When Cl6InNpSn (P-31c, trigonal) is calculated with HSE06, the theoretical band-gap energy is 3.5 eV. We ran r²SCAN+rVV10 on CeK2Se3 (C2/m, monoclinic) and found that its theoretical band-gap energy is 1.3 eV. When CrO3V (P1, triclinic) is calculated with HSE06, the theoretical band-gap energy is 2.5 eV. We ran GW (G₀W₀@r²SCAN) on Ba2H6Pt (Cmce, orthorhombic) and found that its theoretical band-gap energy is 3.0 eV.